Simulation summary

- Sr$_2$(CO$_3$)(SO$_3$) in Pm: r²SCAN total magnetic moment per atom 0.00 μB per atom
- LiFeS$_2$ in I$\bar{4}$2d: r²SCAN+rVV10 total magnetic moment per atom 0.00 μB per atom
- Rb$_3$Au$_7$ in Cmmm: GGA-PBEsol total magnetic moment per atom 0.00 μB per atom
- LiMnB4 in P6/mmm: GGA-PBE total magnetic moment per atom 0.00 μB per atom